DFT results

| Formula | Symmetry | System | Method | Remark | Result | experiment |
|---|---|---|---|---|---|---|
| Sc2FeRu intermetallic | P4/mmm | - | MACE-MPA-0 (machine-learned potential) | - | highest Gamma-point phonon wavenumber of the calculated cell 213.0 cm-1 | - |
| Te | Fmmm | - | optB86b-vdW | - | electronic density of states near the Fermi level (within about 0.4 eV) 0.701 states/eV per atom | - |
| Pb4SeTe3 | Pmmm | - | HSE06 | - | calculated smallest direct gap 0.759 eV | - |
| titanium molybdenum silicide (TiMoSi4) | C2/m | - | vdW-DF-C09 | doubtful: it includes the strain energy of another functional's geometry | ΔH_f -0.53 eV per atom | - |
| MgZnGa6 intermetallic | P4/mmm | - | PET-OMat-S (machine-learned potential) | - | c11 48.79 GPa; c12 49.08 GPa; c13 42.53 GPa; c33 51.46 GPa; c44 4.55 GPa | - |
| Mg2HfTiN4 | P2/m | - | MN15-L | doubtful | m_e* 0.42 m_0 | - |
| In2Bi2S5 | P-3m1 | on the lattice of In2Bi2Se5 | HSE06+D3(BJ) | - | electronic density of states near the Fermi level (within about 0.2 eV) 0.158 states/eV per atom | - |
| Ti4Zn | I4/mmm | +2.4% biaxial strain in the (100) plane, other dimensions held | r2SCAN | - | minimum optical phonon frequency ω_min at the Γ point (imaginary modes negative) 115.7 cm-1 | - |
| rubidium sodium lithium selenide (RbNaLi2Se2) | P4mm | - | PET-OMat-S (machine-learned potential) | - | shear modulus (VRH average) 10.60 GPa; aggregate Young's modulus Y (VRH) 26.92 GPa; c11 47.85 GPa; c12 3.00 GPa; c13 11.93 GPa; c33 27.83 GPa | - |
| Ge3Si3C2 | Pmm2 | 6 GPa | HSE12s | without LO-TO splitting | highest Γ-point phonon frequency 696 cm-1 | - |
| iron cobalt platinum nitride (FeCo2PtN) | P4/mmm | - | SevenNet-0 (machine-learned potential) | - | bulk modulus 189 GPa | - |
| rhenium oxide (ReO3) | P6322 | - | PET-OMat-S (machine-learned potential) | - | structural energy difference relative to the Pm-3m form 102.4 meV atom⁻¹ | - |
| Nb4Cu3 intermetallic | P6/mmm | - | PBEsol | - | bulk modulus 188 GPa | - |
| potassium gold bromide (KAuBr2) | P63/mmc | - | MS0 | - | calculated bandgap energy 3.68 eV | - |
| lanthanum aluminum oxide (La3AlO) | Pm-3m | - | r2SCAN | - | average volume per atom 25.6 Å^3/atom | - |
| B1 PbSe | - | biaxially strained by +1% in the (110) plane | HSE06 | - | calculated smallest direct gap 0.752 eV | unstrained PbSe (rocksalt, Fm-3m): smallest direct gap 0.29 eV (300 K, direct) |
| potassium gold chloride (K2AuCl4) | P4/mmm | - | MACE-MPA-0 (machine-learned potential) | - | average volume per atom 31.8 Å^3/atom | - |
| ZrNb2Mo3 intermetallic | P4/mmm | - | PBEsol | - | average volume per atom 16.8 Å^3/atom | - |
| Zr2Ru intermetallic | I4/mmm | - | r2SCAN | - | mass per unit volume 8.230 g/cc; mean nearest-neighbor separation 2.826 Å; lattice constant a 3.289 Å; lattice constant c 10.57 Å; average distance from the Zr site to its 14 nearest neighbors 3.130 Å | - |
| indium bismuth antimonide (In4BiSb3) | P-43m | +0.8% strain applied along the [001] axis | vdW-DF2 | - | calculated bandgap energy 0.00 eV | - |
| CsFr3Br4Cl4 | Amm2 | - | r2SCAN | without LO-TO splitting | highest Γ-point phonon frequency 236 cm-1 | - |
| H6O2ICl | R3m | biaxially strained by -2% in the (0001) plane | HSE12s | - | calculated bandgap energy 5.61 eV | - |
| zirconium molybdenum sulfide (ZrMoS4) | Pmmn | - | LDA | - | calculated bandgap energy 0.00 eV | - |
| tantalum tungsten nitride (TaW3N4) | Amm2 | - | LDA | - | electronic density of states near the Fermi level (within about 0.2 eV) 0.451 states/eV per atom | - |